Q: What does DFT (PBEsol) give for AgCuF6 (No. 148)?
A: The ΔHf is -1.18 eV/atom.

Task: estimate the SevenNet-0 (machine-learned potential) result for CaTi2Au3 (No. 123).
Answer: ΔHf -0.54 eV/atom

Task: estimate the HSE06 hybrid DFT result for In3Al3N2As4 (No. 156).
Answer: ΔHf -0.26 eV/atom

Q: What does r2SCAN meta-GGA give for RaCu2Cl6 (Immm) (remark: doubtful: it relaxed to a cell whose proportions differ from the given one's by over 8%)?
A: The ΔHf is -1.36 eV/atom.

Task: estimate the r2SCAN meta-GGA result for TaMnRh2 (No. 123) (remark: doubtful: it relaxed to a cell whose proportions differ from the given one's by over 8%).
Answer: ΔHf -0.54 eV/atom

Q: What does AM05 give for BaIn2AgZn (No. 107)?
A: The ΔHf is -0.30 eV/atom.

Q: What does HSE06 hybrid DFT give for GaAl2BN4 (No. 156)?
A: The ΔHf is -0.93 eV/atom.

Task: estimate the rSCAN result for RbNa2H3 (No. 71).
Answer: ΔHf -0.25 eV/atom

Q: What does PET-MAD-S 1.6 (machine-learned potential) give for Cs4Li4PoTe3 (I4mm)?
A: The ΔHf is -1.25 eV/atom.

Task: estimate the DFT (PBEsol) result for YSc2Ga2N5 (No. 139).
Answer: ΔHf -1.11 eV/atom

Q: What does PET-MAD-S 1.6+D3(BJ) (machine-learned potential) give for Na4RaP2 (R-3m)?
A: The ΔHf is -0.65 eV/atom.

Task: estimate the DFT-LDA result for PtGa2S4 (C2/m) (remark: doubtful: it includes the strain energy of another functional's geometry).
Answer: ΔHf -0.51 eV/atom

Task: estimate the rVV10 result for CaSn3Se4 (Pm-3m).
Answer: ΔHf -0.87 eV/atom

Task: estimate the DFT (PBEsol) result for YNi2Ga (R-3m).
Answer: ΔHf -0.55 eV/atom

Task: estimate the r²SCAN+rVV10 result for PtIrGe2 (No. 26).
Answer: ΔHf -0.46 eV/atom

Task: estimate the r2SCAN meta-GGA result for Ti5ZnAl4 (P4/mmm).
Answer: ΔHf -0.41 eV/atom

Q: What does LAK give for Cu2ZrP2 (No. 164)?
A: The ΔHf is -0.74 eV/atom.

Q: What does r2SCAN meta-GGA give for Cu2SnSiAs4 (No. 121)?
A: The ΔHf is -0.05 eV/atom.

Task: estimate the SevenNet-0 (machine-learned potential) result for CoNiAl2 (No. 123).
Answer: ΔHf -0.65 eV/atom

Task: estimate the DFT-LDA result for W3MoS4O4 (Pm).
Answer: ΔHf -1.63 eV/atom

Q: What does DFT (PBEsol) give for TiMo2RuN4 (No. 164)?
A: The ΔHf is -0.62 eV/atom.

Q: What does HSE06 hybrid DFT give for Sc2NiZn3 (No. 166) (remark: doubtful: it includes the strain energy of another functional's geometry)?
A: The ΔHf is -0.37 eV/atom.

Task: estimate the GAM result for In4Sb3Se (No. 121).
Answer: ΔHf -0.09 eV/atom

Q: What does DFT (PBEsol) give for ZrNiCuAl (P-6m2)?
A: The ΔHf is -0.51 eV/atom.

Q: What does DFT (PBEsol) give for Cd5Se3Te2 (No. 160)?
A: The ΔHf is -0.48 eV/atom.

Task: estimate the PET-OMAD-S (machine-learned potential) result for HgCd3S4 (No. 115).
Answer: ΔHf -0.52 eV/atom

Q: What does r²SCAN+rVV10 give for TiSnS3Se (No. 8)?
A: The ΔHf is -0.97 eV/atom.

Q: What does r2SCAN meta-GGA give for BaMg2In2 (I4/mmm)?
A: The ΔHf is -0.42 eV/atom.

Q: What does HSE06 hybrid DFT give for Ta2Cu (No. 139)?
A: The ΔHf is 0.11 eV/atom.

Q: What does DFT (PBEsol) give for La3AlS (No. 221)?
A: The ΔHf is -0.79 eV/atom.

Task: estimate the MACE-MPA-0 (machine-learned potential) result for W3Te4S2 (No. 1) (remark: doubtful: it includes the strain energy of another functional's geometry).
Answer: ΔHf -0.28 eV/atom

Q: What does RPA@r²SCAN give for Li2InO2F (P-3m1)?
A: The ΔHf is -2.33 eV/atom.